| formula | system | functional | remark | result |
|---|---|---|---|---|
| α-quartz SiO2(0001) with 9.7 F per nm² | etch step (*O)2SiF2 + HF(g) + NH3(g) → (*O)SiF3 + *OH + NH3(g) (HF breaking the Si-O back bond, with NH3 as the proton's relay), 1.44 nm² cell | rev-vdW-DF2//r²SCAN+rVV10 | r2SCAN+rVV10 missed its lab check on barriers; a barrierless path may exist; a higher saddle may lie on the way; the saddle covers only a later part of the step | activation barrier (from the start of the path) 0.22 eV; transition-state energy (relative to the separated reactants) -0.63 eV |
| otherwise adsorbate-free GaAs(110) slab with an applied in-plane strain of +1.5% | reaction CH3* + H* → CH4(g) (recombinative desorption) at two bonded surface atoms (Ga-CH3 and As-H), 1.39 nm² surface cell | RPBE//r²SCAN+rVV10 | r2SCAN+rVV10 missed its lab check on barriers; a higher saddle may lie on the way | activation barrier 1.50 eV; reverse barrier (from the adsorbed products) 2.02 eV |
| Si(111), with one Br on each top Si atom | etch step F(g) → F (on the site's own Si), with none of the surface's bonds parted (the first reaction of F• near the Si-Si back bond of (*Si)3SiBr), 1.15 nm² cell | rev-vdW-DF2//r²SCAN+rVV10 | r2SCAN+rVV10 missed its lab check on barriers; a barrierless path may exist; another bond may react more easily; its electronic state is in doubt; semilocal DFT tends to lower or remove radicals' barriers; the etchant has already bound at the start; the saddle may be that of another motion | activation barrier (from the start of the path) 0.20 eV; transition-state energy (relative to the separated reactants) -2.66 eV |
| ScF3(100) at its fivefold site | ligand transfer F* + AlCl(CH3)2 → Cl* + AlF(CH3)2, which hands Cl to a top Sc atom (originally bonded to 5 F; already with 2 Cl in place of as many F), 1.62 nm² cell | HSE06-D3(BJ)//r²SCAN+rVV10 | r2SCAN+rVV10 missed its lab check on barriers; a lower path may exist; other bonds change too; the barrier may be largely the molecule's release from another site | activation barrier (from the adsorbed state) 1.56 eV; transition-state energy (relative to the separated reactants) -0.72 eV; reverse barrier (from the adsorbed products) 0.84 eV; overall barrier (largest rise from any state to a later one, desorption included) 1.97 eV |
| H-covered InN(0001) | reaction H* + H* → H2(g) (recombinative desorption) at two neighbouring top atoms (In-H and In-H), H on three top atoms in four, 1.30 nm² cell | HSE06-D3(BJ)//r²SCAN+rVV10 | r2SCAN+rVV10 missed its lab check on barriers | activation barrier 1.44 eV |
| Ge(100)-(2×1), with one H on each dimer atom | etch step (*Ge)2(*GeH)Ge• + C2F6(g) → (*Ge)2(*GeH)GeF + CF3(CF2)(g) (the dangling bond taking F from C2F6), 1.28 nm² cell | rev-vdW-DF2//r²SCAN+rVV10 | r2SCAN+rVV10 missed its lab check on barriers; semilocal DFT tends to lower or remove radicals' barriers | activation barrier (from the adsorbed state) 1.11 eV; transition-state energy (relative to the separated reactants) 0.89 eV; reverse barrier (from the adsorbed products) 0.57 eV; overall barrier (largest rise from any state to a later one, desorption included) 1.11 eV |
| (10-10) surface of AlN with one NH2 bonded to each outermost aluminum atom and one H to each outermost nitrogen atom | etch step *Al + *NH + HF(g) + HF(g) → *Al-F + *NH-H + HF(g) (HF splitting its H-F bond over Al and NH, with a second HF as the proton's relay), 0.93 nm² surface cell | r²SCAN+rVV10 | not checked against measurements; a higher saddle may lie on the way; other bonds change too; the saddle covers only a later part of the step | activation barrier (from the start of the path) 0.56 eV; transition-state energy (relative to the separated reactants) -1.66 eV; overall barrier (largest rise from any state to a later one, desorption included) 1.44 eV |
| diamond(100)-(2×1) with each dimer atom capped by one H | etch step (*C)2(*CH)CH + H2O(g) → (*C)2(*CH)C(OH) + H2(g) (H2O replacing H), 1.01 nm² surface cell | rev-vdW-DF2//r²SCAN+rVV10 | r2SCAN+rVV10 missed its lab check on barriers | activation barrier (from the adsorbed state) 4.22 eV; transition-state energy (relative to the separated reactants) 4.12 eV; reverse barrier (from the adsorbed products) 3.44 eV; overall barrier (largest rise from any state to a later one, desorption included) 4.22 eV |
| amorphous Si3N4 slab bearing 4.3 NH2 and 4.3 NH per square nanometer of surface | etch step (*N)2(*NH)Si(NH2) + HF(g) → (*N)2(*NH)SiF + NH3(g) (HF replacing NH2), Si site, reactant r(Si-N) = 1.71, 1.71, 1.81, 1.85 Å, rupture of the 1.71 Å bond, A_cell = 1.16 nm² | rev-vdW-DF2//r²SCAN+rVV10 | r2SCAN+rVV10 missed its lab check on barriers; a proton is already shared or passed in the adsorbed state; its edge-sharing tetrahedra may be unusually reactive; one patch of a glass that a learned potential made; one site of one small amorphous model; other bonds change too; the surface is metastable, as it has a lower form | activation barrier (from the adsorbed state) 1.03 eV |
| GaN(10-10) passivated with NH2 on Ga and H on N, one on each top-layer atom | reaction N-GaMe2* + NH2 → N-GaMe(NH2)* + Me (ligand's substitution by a radical; following N-H* + GaMe3 → N-GaMe2* + CH4; the grafted Ga is bonded to one N and one NH2 of the surface), 0.99 nm² surface cell | rev-vdW-DF2//r²SCAN+rVV10 | not checked against measurements | activation barrier (from the adsorbed state) 0.70 eV; transition-state energy (relative to the separated reactants) 0.52 eV; reverse barrier (from the adsorbed products) 1.58 eV; overall barrier (largest rise from any state to a later one, desorption included) 0.70 eV |
| otherwise clean AlSb(110) | reaction C2H5* → H* + C2H4(g) (β-hydride elimination; the group's β H atom goes to a surface Sb atom that is bonded to its site) at two bonded surface atoms (Al-C2H5 and bare Sb), 1.61 nm² cell | RPBE//r²SCAN+rVV10 | not checked against measurements | activation barrier 1.89 eV; reverse barrier (from the adsorbed products) 0.47 eV; overall barrier (largest rise from any state to a later one, desorption included) 1.89 eV |
| amorphous phase of CaMgSi2O6 | reaction Si-O + NH3 → Si-NH2 + H-O of one molecule with one Si-O bond, at one 1.62 Å bond picked for a low transition state, with the attacked Si bonded to 4 O, and the leaving O to 1 Si, 2 Mg and 1 Ca at angles of 77°, 96° and 147° to the bond | r²SCAN on r²SCAN+rVV10 geometries | barely checked against measurements; a learned potential made the glass; other bonds change too; probably about 0.2 eV too low, to judge by coupled cluster on molecules; the search is unsure in glasses with a metal; the highest of 3 saddles; includes the molecule's move from another atom, where it may react more easily; the attacked bond doesn't fully break | activation barrier (from the molecule's lowest state beside the bond) 1.56 eV |
| amorphous-phase AlOF | ligand transfer F* + Ga(NMe2)3 → NMe2* + GaF(NMe2)2, which hands NMe2 to a top Al atom (originally bonded to 4 F and 2 O), 1.39 nm² surface cell | ωB97M-V//r²SCAN+rVV10 | r2SCAN+rVV10 missed its lab check on barriers; a higher saddle may lie on the way; a lower path may exist; one site of one small amorphous model; the barrier may be largely the molecule's release from another site; the starting site has a lower form | activation barrier (from the adsorbed state) 3.40 eV; transition-state energy (relative to the separated reactants) -0.13 eV; reverse barrier (from the adsorbed products) 2.02 eV; overall barrier (largest rise from any state to a later one, desorption included) 3.49 eV |
| clean rutile GeO2(110) surface | etch step *GeF + HF(g) → *GeF-F + H (on 1 O) (HF splitting its H-F bond; once the site has reacted with 1 HF), 1.07 nm² surface cell | r²SCAN+rVV10 | not checked against measurements; a higher saddle may lie on the way; other bonds change too; sensitive to the slab's thickness | activation barrier (from the adsorbed state) 1.34 eV; transition-state energy (relative to the separated reactants) 0.38 eV; reverse barrier 0.26 eV |
| (010)-oriented β-Ga2O3 with a hydroxylated surface, 5.8 terminal and 5.8 bridge-bonded OH per nm² | reaction OH* + AcOH → OAc* + H2O (surface group's replacement), 1.37 nm² surface cell | rev-vdW-DF2//r²SCAN+rVV10 | not checked against measurements | activation barrier (from the adsorbed state) 0.00 eV; transition-state energy (relative to the separated reactants) -1.13 eV; reverse barrier (from the adsorbed products) 0.00 eV; overall barrier (largest rise from any state to a later one, desorption included) 0.60 eV |
| Si0.5Ge0.5(100) with each Si–Ge dimer capped by OH at Si and H at Ge, alternating sides along the row | etch step (*GeH)(*Si)2Si(OH) + H2O(g) + H2O(g) → (*GeH)(*Si)Si(OH)2 + *SiH + H2O(g) (H2O breaking the Si-Si back bond, with a second H2O as the proton's relay), reacting Si initially bonded to O (1.66 Å), Si (2.35 Å), Si (2.36 Å) and Ge (2.47 Å), breaking the 2.36 Å bond, cell area 1.22 nm² | RPBE//r²SCAN+rVV10 | r2SCAN+rVV10 missed its lab check on barriers; one random arrangement of the alloy | activation barrier (from the adsorbed state) 2.10 eV; transition-state energy (relative to the separated reactants) 1.53 eV; reverse barrier (from the adsorbed products) 1.76 eV |